RPBE//rev-vdW-DF2 run on decomposition of surface-bound CHCHCHCHC to surface-bound CCHCHCHC and hydrogen adatom on Ru(0001) finished: transition-state energy relative to the adsorbed reactant = 0.15 eV
RPBE//rev-vdW-DF2 run on breakup of surface-bound CCHCHC into adsorbed CHCHC and a C adatom on the aluminum-terminated (110) face of gamma-phase TiAl finished: transition-state energy relative to the adsorbed reactant = 1.52 eV
r²SCAN+rVV10//rev-vdW-DF2 run on decomposition of surface-bound CH₂NH₂ to surface-bound CH₂NH and hydrogen adatom on Mo(111) (remark: the same calculation in rev-vdW-DF2 missed its lab check) finished: transition-state energy relative to the adsorbed reactant = 0.94 eV
RPBE//rev-vdW-DF2 run on the reaction CHCHCHCHCCHO* → CCHCHCHCCHO* + H* on Ir(211) finished: transition-state energy relative to the adsorbed reactant = 0.72 eV
rev-vdW-DF2 run on decomposition of surface-bound RhH(PF₃) to surface-bound Rh(PF₃) and hydrogen adatom on Rh(111) (remark: this method missed its lab check; a ligand is bound by another atom than usual) finished: transition-state energy relative to the adsorbed reactant = 0.22 eV
RPBE//rev-vdW-DF2 run on the reaction CHC* → C2* + H* on Al/Co-terminated CoAl(110) finished: transition-state energy relative to the adsorbed reactant = 1.34 eV
r²SCAN+rVV10//rev-vdW-DF2 run on CHCHC* → CCHC* + H* on the Si/Ti-terminated C54-TiSi₂(131) surface (lattice parameters a < b < c) (remark: the same calculation in rev-vdW-DF2 missed its lab check) finished: transition-state energy relative to the adsorbed reactant = 1.04 eV
r²SCAN+rVV10//rev-vdW-DF2 run on decomposition of surface-bound CH₃N(CH₃)CH₂C(CH₃)(O)O to surface-bound CH₃N(CH₂)CH₂C(CH₃)(O)O and hydrogen adatom on Cu(111) (remark: the same calculation in rev-vdW-DF2 missed its lab check) finished: transition-state energy relative to the adsorbed reactant = 0.96 eV
r²SCAN+rVV10//rev-vdW-DF2 run on the reaction SiCl3I* → SiCl2I* + Cl* on Si-terminated hexagonal MoSi2(10-11) (remark: the same calculation in rev-vdW-DF2 missed its lab check; the surface itself rearranges) finished: transition-state energy relative to the adsorbed reactant = 0.98 eV, ETS relative to the gas-phase reactant = 0.43 eV